{"formula": "Sc₂Zn", "sg": "I4/mmm, No. 139", "xc": "TPSS", "enthalpy of formation [eV atom⁻¹]": -0.22}